Simulation summary

r2SCAN+rVV10 gives TbUSe4 [C2/m] (remark: 4f levels left out) a calculated energy band gap of 0.95 eV.

DFT-HSE06 gives Rb2VCl6 [Immm] a calculated energy band gap of 2.32 eV.

DFT-HSE06 predicts that Pm(CN2)Cl [P21/m] (remark: 4f levels left out) has a calculated energy band gap of 4.54 eV.

DFT-HSE06 predicts that ScSnMoO6 [P42nm] has a calculated energy band gap of 2.32 eV.

DFT-HSE06 predicts that Na6CrH8 [Fm-3m] has a calculated energy band gap of 0.00 eV.

DFT-HSE06 gives K2Fe2Br7 [P-1] a calculated energy band gap of 2.04 eV.

DFT-HSE06 predicts that CsNpTaO6 [Imma] has a calculated energy band gap of 3.43 eV.

DFT-HSE06 predicts that Rb2Pu2O5 [P4/mmm] has a calculated energy band gap of 2.30 eV.

DFT-HSE06 gives Pd9SnGe2 [P4/mmm] a calculated energy band gap of 0.00 eV.

DFT-HSE06 predicts that MnCr3P6Te2O24 [P1] has a calculated energy band gap of 1.68 eV.

DFT-HSE06 predicts that C10H8N2S2 [P21/c] has a calculated energy band gap of 3.61 eV.

DFT-HSE06 predicts that Na2CaLuF8 [I-4m2] has a calculated energy band gap of 0.00 eV.

DFT-r2SCAN gives BaSrLaBiO6 [P-1] a calculated energy band gap of 2.59 eV.

r2SCAN+U+rVV10 predicts that V3OF11 [P1] has a calculated energy band gap of 1.19 eV.

DFT-r2SCAN predicts that Ba2SrAlSi2 [Ibam] has a calculated energy band gap of 0.00 eV.

DFT-r2SCAN predicts that MoNiGa [Imma] has a calculated energy band gap of 0.00 eV.